Calculated properties

H-occupied O vacancy in amorphous In-Mg oxide with In:Mg = 5:1, charge q = -1, H threefold coordinated to In at 1.92, 2.22 and 2.23 Å, with its closest O 2.48 Å away; r²SCAN (remark: a learned potential made the glass; this method's wavenumbers just missed their lab check); highest hydrogen mode frequency, harmonic: 1303 cm^-1; Bader charge of the hydrogen atom: -0.51 e
H-occupied O vacancy in amorphous Sn-Zn oxide with Sn:Zn = 2:1, q = +1, H–Zn = 1.60 and 1.74 Å, nearest O at 2.71 Å from H; r²SCAN (remark: a learned potential made the glass; this method's wavenumbers just missed their lab check); highest hydrogen mode frequency, harmonic: 1684 cm^-1; Bader charge of the hydrogen atom: -0.42 e
H_i defect in amorphous In-Al-Zn oxide, cation ratio In:Al:Zn = 3:1:2, -1 charge state, H–In bond length 1.79 Å, shortest H···O distance 2.56 Å; r²SCAN (remark: a learned potential made the glass; this method's wavenumbers just missed their lab check); highest hydrogen mode frequency, harmonic: 1531 cm^-1; Bader charge of the hydrogen atom: -0.42 e
H-occupied O vacancy in amorphous Sn-Zn oxide with Sn:Zn = 1:1, -1 charge state, H–Sn bond length 1.72 Å, shortest H···O distance 2.58 Å; r²SCAN (remark: a learned potential made the glass; this method's wavenumbers just missed their lab check); highest hydrogen mode frequency, harmonic: 1808 cm^-1; Bader charge of the hydrogen atom: -0.41 e